| Crystal | System | Theory | Remark | C_Q (e²qQ/h) of ¹⁷O [MHz] |
|---|---|---|---|---|
| amorphous In-Ga-Zn-O (In:Ga:Zn = 3:1:2) | O atom (bonded to 2 In and 2 Zn; 3.36 Å from the defect) at an O vacancy holding one H (charge -1; as H on metal; the missing O was bonded to 1 In, 1 Ga and 2 Zn; nearest metals Zn at 1.9 Å, Ga at 1.9 Å, Zn at 2.4 Å, In at 3.2 Å and Ga at 3.4 Å) | LAK on r2SCAN geometries | such values missed their lab check; a learned potential made the glass; it may ionize in a larger cell; metals trap two of the electrons, and in HSE06 such forms are almost never as stable as charge +1 | -1.34 |